First-principles data

crystal  symmetry  case  functional  remark  result  experimental value
CrCoCu2O4  No. 12  -  PBEsol  -  computed maximum gap around the Fermi energy 0.685 eV; computed gap between the highest occupied and lowest unoccupied levels 0.685 eV  -
ordered ZnGe0.5Si0.5As2  No. 82  -  PBEsol+D3(BJ)  -  electron effective mass 0.16 mₑ  -
La2Mg2Sb2N(100) slab  No. 139  9.1 Å film  r²SCAN+SOC  -  ionization potential (IP) 3.35 eV  -
BiSr8Sb5  No. 82  neutral antimony-on-strontium antisite (Sb_Sr) (site 1 of 2), 28-atom cell, from the pure elements  r²SCAN+SOC  doubtful: it includes the strain energy of another functional's geometry  E_f 2.04 eV  -
MgCdTe2  Pmn21  neutral Cd vacancy, 32-atom cell  HSE06  doubtful: the run may have ended in a false, metastable or unconverged electronic or spin state  computed gap between the highest occupied and lowest unoccupied levels 0.000 eV  -
Ti4SrO8  No. 166  substitutional hafnium on the titanium site (Hf_Ti) (site 1 of 2), 1 in 8  r²SCAN+rVV10  -  ΔE_sub -0.35 eV  -
Mo4TaTi  No. 65  -  EAM (force field)  -  polycrystalline shear modulus in the Voigt-Reuss-Hill approximation 98.82 GPa; E_VRH 258.1 GPa; VRH Poisson's ratio 0.306; longitudinal acoustic velocity (polycrystalline average) 5.804 km/s; shear sound speed (polycrystalline) 3.070 km/s; Debye temperature from elastic wave velocities 404.0 K  -
pyrite IrS2  -  -  r2SCAN  -  unit-cell edge length a 5.717 Å; volumetric mass density 9.113 g/cm^3; mean NN distance 2.357 Å; mean interatomic distance between iridium and its 6 nearest neighbouring atoms 2.357 Å  IrS2 (Pnma): density 8.43 g/cm³ (298 K)
Ga9Ag2Mg3  No. 12  -  HSE06  doubtful: it includes the strain energy of another functional's geometry  E_form -0.08 eV/atom  -
Ru4YP2  No. 136  -  r2SCAN  -  unit-cell edge length a 7.441 Å; c 3.761 Å  -
PtSnSe4  -  2D sheet  r2SCAN  -  ionization potential (IP) 5.78 eV  -
Mo3N2  No. 15  neutral molybdenum monovacancy (V_Mo), 30-atom cell, Mo-rich  PBEsol  -  E_f 0.68 eV  -